DFT results

rev-vdW-DF2//r²SCAN+rVV10 predicts that hydroxylated α-Al2O3(0001) (15.3 bridging OH per nm²) with adsorbed SiBr4 (molecularly adsorbed at 0.73 per nm²) (remark: not checked against measurements) has an adsorbate binding energy Eb (more negative = stronger binding) of -0.46 eV.

rev-vdW-DF2//r²SCAN+rVV10 gives BCl3 adsorbed on bare InP(110) (coverage 0.68 per nm², intact) (remark: the same calculation in r2SCAN+rVV10 missed its lab check) an adsorbate binding energy Eb (more negative = stronger binding) of -1.31 eV.

RPBE-D3//r²SCAN+rVV10 predicts that SiH4 adsorbed on hydroxylated monoclinic HfO2(-111), with 2.3 terminal OH, 2.3 bridging OH and 2.3 H2O per nm² (coverage 0.76 per nm², intact) (remark: not checked against measurements) has an adsorbate binding energy Eb (more negative = stronger binding) of -0.31 eV.

RPA@PBEsol//r²SCAN+rVV10 gives MoF6 over a complete fcc-hollow H adlayer on Ru(0001) (molecularly adsorbed at 0.99 per nm²) (remark: not checked against measurements) an adsorbate binding energy Eb (more negative = stronger binding) of -0.54 eV.

RPBE//rev-vdW-DF2 predicts that SiCl2(CH3)2 adsorbed on the Cu(111) surface (remark: the same calculation in rev-vdW-DF2 missed its lab check) has an adsorption energy ΔE_ads (exothermic negative) of 0.30 eV and a ΔE_form (ref. CH4(g), SiH4(g), HCl(g), H2(g)) of -0.71 eV.

r²SCAN+rVV10 predicts that octafluorocyclobutane adsorbed on bare RuAl(110) (molecularly adsorbed at 1.00 per nm²) (remark: this method missed its lab check) has an adsorbate binding energy Eb (more negative = stronger binding) of -0.41 eV.

HSE06-D3//r²SCAN+rVV10 gives CF4 adsorbed on amorphous SiO2 with 4.1 OH per nm² (coverage 0.69 per nm², intact) (remark: the same calculation in r2SCAN+rVV10 missed its lab check; one small patch, and a learned potential made the glass; the surface is metastable, as it has a lower form) an adsorbate binding energy Eb (more negative = stronger binding) of -0.26 eV.

optB88-vdW//rev-vdW-DF2 gives BHCl2 adsorbed on Co(0001) (remark: the same calculation in rev-vdW-DF2 missed its lab check) an adsorption energy ΔE_ads (exothermic negative) of -1.55 eV and an E_f [HCl(g)/BH3(g)/H2(g) reference] of -3.34 eV.

HSE06-D3//r²SCAN+rVV10 predicts that SiHCl3 adsorbed at the bare (101) facet of anatase-phase TiO2 (molecularly adsorbed at 0.86 per nm²) (remark: not checked against measurements; at best metastable, as a reacted form is lower in r2SCAN+rVV10) has an adsorbate binding energy Eb (more negative = stronger binding) of -0.85 eV.

RPBE-D3//r²SCAN+rVV10 predicts that Si(nPr)Cl3 adsorbed on Si0.5Ge0.5(100)-(2×1), with one H on each dimer atom (molecularly adsorbed at 0.82 per nm²) (remark: not checked against measurements; one random arrangement of the alloy) has an adsorbate binding energy Eb (more negative = stronger binding) of -0.42 eV.

ωB97M-V//r²SCAN+rVV10 gives AlMe3 adsorbed on bare Ge(111), with adatoms and rest atoms (2×2) (molecularly adsorbed at 0.60 per nm²) (remark: the same calculation in r2SCAN+rVV10 missed its lab check; counts from the monomer, though the vapour can be largely dimers; at best metastable, as a reacted form is lower in r2SCAN+rVV10) an adsorbate binding energy Eb (more negative = stronger binding) of -0.98 eV.

r²SCAN+rVV10 gives NH3 on the unpassivated (111) face of bixbyite-phase Y2O3 (molecularly adsorbed at 0.52 per nm²) an adsorbate binding energy Eb (more negative = stronger binding) of -0.99 eV.

r²SCAN+rVV10//rev-vdW-DF2 predicts that the CH3NHCHCH2 adsorbate on the Co/Si-terminated CoSi(100) facet (remark: the same calculation in rev-vdW-DF2 missed its lab check; the slab's lower magnetic state isn't used) has an adsorption energy ΔE_ads (exothermic negative) of -2.03 eV and an E_f [CH4(g)/NH3(g)/H2(g) reference] of 2.03 eV.

optB88-vdW//rev-vdW-DF2 gives MoOCl3* on Si-terminated t-MoSi2(112) (remark: the same calculation in rev-vdW-DF2 missed its lab check; some starts fell apart, so it may be short-lived) an adsorption energy ΔE_ads (exothermic negative) of -3.08 eV and a reaction energy to form it from solid molybdenum and gaseous HCl, H2O and H2 of -3.83 eV.

HSE06-D3//r²SCAN+rVV10 predicts that GaEt3 adsorbed on hydroxylated β-Ga2O3(010), with 5.8 terminal OH and 5.8 bridging OH per nm² (molecularly adsorbed at 0.73 per nm²) (remark: not checked against measurements) has an adsorbate binding energy Eb (more negative = stronger binding) of -1.26 eV.

r²SCAN+rVV10 predicts that NH3 adsorbed on bare tetragonal SrTiO3(001), SrO-ended (coverage 0.83 per nm², intact) (remark: the real surface's reconstruction is left out) has an adsorbate binding energy Eb (more negative = stronger binding) of -0.74 eV.

r²SCAN+rVV10 gives NH2 adsorbed on GaN(0001), with NH2 on three in four of the top Ga atoms and NH3 on the rest (coverage 0.95 per nm², intact) (remark: not checked against measurements; the slab has an unscreened polarization field) an adsorbate binding energy Eb (more negative = stronger binding) of -0.27 eV.

rev-vdW-DF2 gives HNEtMe adsorbed on bare CoSi2(111), ending in a Si-Co-Si trilayer (molecularly adsorbed at 0.91 per nm²) (remark: not checked against measurements) an adsorbate binding energy Eb (more negative = stronger binding) of -1.36 eV.

RPA+rSE@PBEsol//r²SCAN+rVV10 gives HF adsorbed on 4H-SiC(0001) with monolayer OH termination of the top Si atoms (molecularly adsorbed at 1.02 per nm²) (remark: not checked against measurements; an idealized termination) an adsorbate binding energy Eb (more negative = stronger binding) of -0.46 eV.

RPBE//rev-vdW-DF2 gives adsorbed CH3NH2 on the Si-terminated (011) facet of PtSi (axes chosen so that b < a < c) (remark: the same calculation in rev-vdW-DF2 missed its lab check) an adsorption energy ΔE_ads (exothermic negative) of -0.90 eV and an E_f [CH4(g)/NH3(g)/H2(g) reference] of 0.26 eV.

RPBE-D3//r²SCAN+rVV10 gives BCl3 adsorbed on fluorinated bixbyite In2O3(111) with 3.4 bridging F per nm² (molecularly adsorbed at 0.56 per nm²) (remark: not checked against measurements) an adsorbate binding energy Eb (more negative = stronger binding) of -1.43 eV.

RPBE//rev-vdW-DF2 gives MoF5 adsorbed on the Mo(321) surface (remark: the same calculation in rev-vdW-DF2 missed its lab check; some starts fell apart, so it may be short-lived) an adsorption energy ΔE_ads (exothermic negative) of -3.26 eV and a formation energy, ΔE_form, using solid Mo, HF gas and H2 gas as references of -3.92 eV.

rev-vdW-DF2 predicts that SiCl2F2 adsorption on Si-terminated MnP-type RhSi(011), axes ordered b < a < c (remark: this method missed its lab check) has an adsorption energy ΔE_ads (exothermic negative) of -0.37 eV and a ΔE_form (ref. HF(g), SiH4(g), HCl(g), H2(g)) of -4.50 eV.

RPBE//rev-vdW-DF2 predicts that the SiF2I2 adsorbate on the Ni/Si-terminated NiSi(111) facet (remark: the same calculation in rev-vdW-DF2 missed its lab check) has an adsorption energy ΔE_ads (exothermic negative) of 0.24 eV and a ΔE_form (ref. HF(g), SiH4(g), HI(g), H2(g)) of -3.13 eV.